DFT results

| crystal | system | functional | result |
|---|---|---|---|
| the gas-phase abstraction Ta((CH3)3CN)(N(CH3)2)3 + CH3 → Ta(CH3C(CH2)(CH3)N)(N(CH3)2)3 + CH4 | - | ωB97X-D3(BJ) | C-H distance (reacting bond in the first reactant) 1.10 Å; C-H Mayer bond order (reacting bond in the first reactant) 0.96; Hirshfeld charge on the Ta in the first reactant 0.67 e; Hirshfeld charge on the C at the reaction site in the first reactant -0.12 e |
| transition state of the gas-phase abstraction Al(N(CH3)2)3 + O → Al(CH3NCH2)(N(CH3)2)2 + OH | triplet PES | ωB97X-D3(BJ) | C-H distance (breaking bond) 1.25 Å; C-H Mayer bond order (breaking bond) 0.65; O-H distance (forming bond) 1.34 Å; O-H Mayer bond order (forming bond) 0.32 |
| gas-phase O + Zn(C₂H₅)₂ abstraction product complex before dissociation into Zn(C₂H₄)(C₂H₅) and OH | 2S+1 = 3 | ωB97X-D3(BJ) | C-H distance (bond that the reaction breaks) 4.90 Å; C-H Mayer bond order (bond that the reaction breaks) 0.00; O-H distance (bond that the reaction forms) 0.96 Å; O-H Mayer bond order (bond that the reaction forms) 0.96 |
| transition state of the gas-phase oxidative addition Ir(EtCp)(CO) + CH4 → IrH(EtCp)(CH3)(CO) | triplet PES | ωB97X-D3(BJ) | C-H distance (breaking bond) 1.58 Å; C-H Mayer bond order (breaking bond) 0.36; Ir-C distance (forming bond) 2.23 Å; Ir-C Mayer bond order (forming bond) 0.56; Ir-H distance (forming bond) 1.60 Å; Ir-H Mayer bond order (forming bond) 0.63 |
| reaction of Ru(cymene)(tmm) with CH₃ in the gas phase to form Ru(cyclo[C(CH(CH₂)(CH₃))CHCHC(CH₃)CHCH])(tmm) + CH₄ | cymene: p-cymene, tmm: trimethylenemethane | ωB97X-D3(BJ) | C-H distance (reacting bond in the first reactant) 1.10 Å; C-H Mayer bond order (reacting bond in the first reactant) 0.97; Hirshfeld charge on the Ru in the first reactant 0.34 e; Hirshfeld charge on the C at the reaction site in the first reactant -0.12 e |
| transition state of the gas-phase abstraction Ni(dmap)2 + OH → Ni(CH3N(CH2)CH2CH(CH3)O)(dmap) + H2O | doublet path; dmap: 1-dimethylamino-2-propoxide | ωB97X-V | C-H distance (breaking bond) 1.17 Å; C-H Mayer bond order (breaking bond) 0.77; O-H distance (forming bond) 1.64 Å; O-H Mayer bond order (forming bond) 0.19 |